First-principles data

Se at the Σ9 symmetric tilt grain boundary with [1-10] tilt axis and (221) habit plane in fcc Cu, preferred segregation site, areal solute density 1/0.77 nm⁻² by r²SCAN → distance between the selenium solute and its closest copper neighbor 2.42 Å, QTAIM charge of the Se solute -0.58 e, site volume of the Se solute from Voronoi tessellation 12.8 Å³